With DFT (PBEsol), we obtain for PdCu4Sn (F-43m) a lowest optical phonon frequency at Γ (imaginary shown as negative) of 61.55 cm⁻¹.

With SevenNet-0 (machine-learned potential), we obtain for CuGePSe (R3m) a lowest optical phonon frequency at Γ (imaginary shown as negative) of 48.69 cm⁻¹.

With r2SCAN meta-GGA, we obtain for RbCdSbBr3Cl3 (P1) (+1.6% uniaxial strain along [100], other dimensions held) a lowest optical phonon frequency at Γ (imaginary shown as negative) of 24.58 cm⁻¹, an average high-frequency dielectric constant of 3.209 and an orientationally averaged refractive index in the long-wavelength limit of 1.791.

With DFT (PBEsol), we obtain for NiCoTaHf (Amm2) a lowest optical phonon frequency at Γ (imaginary shown as negative) of 100.7 cm⁻¹.

Calculations on ordered Mg$_{0.4}$Hg$_{0.2}$Zn$_{0.4}$O (R3m) with CHGNet 0.3.0+D3(BJ) (machine-learned potential) yield a lowest optical phonon frequency at Γ (imaginary shown as negative) of 31.69 cm⁻¹.

Calculations on BiLi$_{2}$NaBr$_{6}$ (R$\bar{3}$) with r2SCAN meta-GGA yield a lowest optical phonon frequency at Γ (imaginary shown as negative) of 47.09 cm⁻¹, an average high-frequency dielectric constant of 3.529, an orientationally averaged refractive index in the long-wavelength limit of 1.878 and a double refraction (n$_{e}$ − n$_{o}$) of -0.175.

With DFT (PBEsol), we obtain for HgMoO4 (C2/c) (+2.4% biaxial strain in the (100) plane) a lowest optical phonon frequency at Γ (imaginary shown as negative) of 57.68 cm⁻¹, an average high-frequency dielectric constant of 5.283 and an orientationally averaged refractive index in the long-wavelength limit of 2.299.

With DFT (PBEsol), we obtain for ordered BaSe$_{0.5}$Te$_{0.5}$ (R$\bar{3}$m) (on the lattice of Pb2SeTe) a lowest optical phonon frequency at Γ (imaginary shown as negative) of 109.6 cm⁻¹.

Calculations on BiNbO4 (C2/c) (-1% biaxial strain in the (001) plane) with HSE06 hybrid DFT yield a lowest optical phonon frequency at Γ (imaginary shown as negative) of 68.35 cm⁻¹.

Calculations on SrOs2O6 (P-31m) with HSE06 hybrid DFT yield a lowest optical phonon frequency at Γ (imaginary shown as negative) of 32.69 cm⁻¹.

Calculations on ZrTi2Pd3Si3 (P3m1) with HSE06 hybrid DFT yield a lowest optical phonon frequency at Γ (imaginary shown as negative) of 85.51 cm⁻¹.

Calculations on CdPbBaO$_{2}$Cl$_{2}$ (Cm) with r2SCAN meta-GGA yield a lowest optical phonon frequency at Γ (imaginary shown as negative) of 58.08 cm⁻¹, an average high-frequency dielectric constant of 3.865 and an orientationally averaged refractive index in the long-wavelength limit of 1.966.

With r2SCAN meta-GGA, we obtain for ordered Sn$_{0.6}$Ge$_{0.4}$ (Imm2) (at 1 GPa) a lowest optical phonon frequency at Γ (imaginary shown as negative) of 37.63 cm⁻¹.

With rigid-ion Morse (force field), we obtain for SnZn$_{2}$O$_{4}$ (Cmmm) a lowest optical phonon frequency at Γ (imaginary shown as negative) of 83.53 cm⁻¹.

Calculations on filled beta-cristobalite-type TaCsN$_{2}$ (Fd$\bar{3}$m) with DFT (PBEsol) yield a lowest optical phonon frequency at Γ (imaginary shown as negative) of -110.9 cm⁻¹, an average high-frequency dielectric constant of 6.389, an orientationally averaged refractive index in the long-wavelength limit of 2.528 and a double refraction (n$_{e}$ − n$_{o}$) of 0.000.

With r2SCAN meta-GGA, we obtain for ZnPdZr$_{4}$ (P4/mmm) a lowest optical phonon frequency at Γ (imaginary shown as negative) of 84.95 cm⁻¹.

With DFT (PBEsol), we obtain for lithium niobate-type ZnGeO$_{3}$ (+2% uniaxial strain along [11-20], other dimensions held) a lowest optical phonon frequency at Γ (imaginary shown as negative) of 119.5 cm⁻¹, an average high-frequency dielectric constant of 4.985 and an orientationally averaged refractive index in the long-wavelength limit of 2.233.

With DFT (PBEsol), we obtain for rhombohedral TaBiBa$_{2}$O$_{6}$ (at 20 GPa) a lowest optical phonon frequency at Γ (imaginary shown as negative) of 58.64 cm⁻¹, an average high-frequency dielectric constant of 5.832, an orientationally averaged refractive index in the long-wavelength limit of 2.415 and a double refraction (n$_{e}$ − n$_{o}$) of -0.031.

Calculations on Ga$_{2}$Ni$_{4}$HfY (P$\bar{6}$m2) with SevenNet-l3i5 (machine-learned potential) yield a lowest optical phonon frequency at Γ (imaginary shown as negative) of 80.85 cm⁻¹.

Calculations on SnGeSiO$_{6}$ (P312) (-1.5% biaxial strain in the (0001) plane) with rigid-ion Morse (force field) yield a lowest optical phonon frequency at Γ (imaginary shown as negative) of 204.1 cm⁻¹.

With DFT (PBEsol), we obtain for CuAgB2S2Se2 (C2) (-1.6% biaxial strain in the (010) plane) a lowest optical phonon frequency at Γ (imaginary shown as negative) of 40.00 cm⁻¹, an average high-frequency dielectric constant of 9.345 and an orientationally averaged refractive index in the long-wavelength limit of 3.057.

Calculations on ordered Mg$_{0.2}$Zn$_{0.8}$S$_{0.8}$Se$_{0.2}$ (R3m) (+2% biaxial strain in the (0001) plane) with r2SCAN meta-GGA yield a lowest optical phonon frequency at Γ (imaginary shown as negative) of 44.12 cm⁻¹, an average high-frequency dielectric constant of 5.235, an orientationally averaged refractive index in the long-wavelength limit of 2.288 and a double refraction (n$_{e}$ − n$_{o}$) of -0.047.

With HISS, we obtain for HfCo$_{2}$Si$_{2}$ (I4/mmm) (+2% biaxial strain in the (110) plane, other dimensions held) a lowest optical phonon frequency at Γ (imaginary shown as negative) of 126.5 cm⁻¹.

With HSE06 hybrid DFT, we obtain for ScPd5P (P4/mmm) a lowest optical phonon frequency at Γ (imaginary shown as negative) of 89.52 cm⁻¹.